Hf9Re4As (space group P63/mmc), (21-30) surface by r2SCAN => surface energy σ 2.2 J/m²